Compound, System, Functional, Remark, Result
"Ge(100)-(2×1), with one H on each dimer atom", "etch step (*Ge)2(*GeH)GeH + CF2(g) → (*Ge)(*GeH)GeH-CF2-*Ge (CF2 inserting into the Ge-Ge back bond), 1.28 nm² cell", r2SCAN+rVV10, "its k-points omit Γ, so the gap may be too wide", "calculated band gap of the thin slab before the reaction step, including surface states 1.38 eV; calculated E_g of the thin slab at the TS, surface states included 1.20 eV; calculated bandgap of the thin slab with surface states in the adsorbed-product configuration 1.43 eV"
(100) surface of Si0.5Ge0.5 in the 2×1 reconstruction with one F at each end of every dimer, "etch step (*Ge)2(*GeF)SiF + HF(g) → (*Ge)(*GeF)SiF2 + *GeH (HF breaking the Si-Ge back bond), at the Si atom initially bonded to one F (1.59 Å) and three Ge (2.38, 2.38, 2.46 Å), 2.38 Å bond cleaved, 1.22 nm² surface cell", HSE06-D3(BJ)//r2SCAN+rVV10, "its k-points omit Γ, so the gap may be too wide; one random arrangement of the alloy", "calculated band gap of the thin slab before the reaction step, including surface states 1.83 eV; slab valence band maximum (VBM) including surface states, relative to vacuum, before reaction -7.37 eV; E_LUMO − E_vac of the slab before reaction -5.54 eV; calculated E_g of the thin slab at the TS, surface states included 1.69 eV; calculated bandgap of the thin slab with surface states in the adsorbed-product configuration 1.92 eV"